Crystal & Symmetry & System & Theory & Remark & Result \\
\hline
CaMgIn & Pnma & neutral Mg vacancy, 24-atom cell & hybrid DFT (HSE06) & - & N(E) within ~0.4 eV of E$_{F}$ 0.508 states/eV per atom \\
VPt & P4/mmm & - & DFT (LDA) & - & N(E) within ~0.4 eV of E$_{F}$ 0.798 states/eV per atom \\
Tl$_{2}$TcCl$_{6}$ & Fm$\bar{3}$m & - & DFT (PBEsol) & - & N(E) within ~0.4 eV of E$_{F}$ 0.796 states/eV per atom \\
Ti2GaN & P63/mmc & - & GAM & - & N(E) within ~0.4 eV of E$_{F}$ 0.442 states/eV per atom \\
Y$_{8}$As$_{3}$Te$_{4}$Se & R$\bar{3}$m & Lu on the Y site (next to 3 As and 3 Te), on 1 of 16 sublattice sites & DFT (PBEsol) & - & N(E) within ~0.4 eV of E$_{F}$ 0.383 states/eV per atom \\
PuPt$_{5}$ & Cm & Co on the Pt site (site 3 of 3), on 1 of 30 sublattice sites & DFT (PBEsol) & - & N(E) within ~0.4 eV of E$_{F}$ 1.733 states/eV per atom; spin polarisation near the Fermi level -1.92 %; total spin moment m$_{s}$ of the cell 1.82 μB; maximum site-projected spin moment 4.395 μB \\
Ba3LaRu2O9 & P63/mmc & neutral Ag interstitial, 30-atom cell & DFT (PBEsol) & - & N(E) within ~0.4 eV of E$_{F}$ 0.377 states/eV per atom; spin polarisation near the Fermi level -47.76 %; total spin moment m$_{s}$ of the cell 4.995 μB; maximum site-projected spin moment 0.799 μB \\
HfW$_{2}$ & P6$_{3}$/mmc & Ta on the W site (6-fold site), on 1 of 24 sublattice sites & hybrid DFT (HSE06) & - & N(E) within ~0.4 eV of E$_{F}$ 0.363 states/eV per atom \\
Hf2ZrTaFe8 & P3m1 & neutral Hf vacancy (next to 12 Fe, 3 Hf and 1 Ta), 36-atom cell & r2SCAN+rVV10 & - & N(E) within ~0.4 eV of E$_{F}$ 0.623 states/eV per atom; spin polarisation near the Fermi level -6.76 %; total spin moment m$_{s}$ of the cell 43.9 μB; maximum site-projected spin moment 2.550 μB \\
In7Sn3 & P63mc & Ga substituting for In (6-fold site), 1 in 28 & HSEsol & - & N(E) within ~0.4 eV of E$_{F}$ 0.448 states/eV per atom \\
TaIr5Al4 & P4/mmm & Ti substituting for Ta, 1 in 4 & HISS & doubtful & N(E) within ~0.4 eV of E$_{F}$ 0.148 states/eV per atom \\
niobium(II) oxide & Pm$\bar{3}$m & Rh on the Nb site, 16.7% Rh substitution & r2SCAN-L & - & N(E) within ~0.4 eV of E$_{F}$ 0.372 states/eV per atom \\
manganese metal & P6$_{3}$/mmc & neutral Mn vacancy (site 2 of 2), supercell of 36 atoms & hybrid DFT (HSE06) & - & N(E) within ~0.4 eV of E$_{F}$ 0.824 states/eV per atom \\
Y$_{3}$Bi$_{2}$S & P$\bar{3}$m1 & P on the Bi site, on 1 of 8 sublattice sites & SOGGA & - & N(E) within ~0.4 eV of E$_{F}$ 0.333 states/eV per atom \\
VRu4Ge3 & I4/mmm & neutral Ru vacancy, 32-atom cell & DFT (r2SCAN) & - & N(E) within ~0.4 eV of E$_{F}$ 0.368 states/eV per atom; spin polarisation near the Fermi level 24.43 %; total spin moment m$_{s}$ of the cell 1.409 μB; maximum site-projected spin moment 0.779 μB \\
Ba$_{4}$PoI$_{4}$ & C2/m & S on the I site (5-fold site), on 1 of 12 sublattice sites & r2SCAN+SOC & - & N(E) within ~0.4 eV of E$_{F}$ 0.441 states/eV per atom \\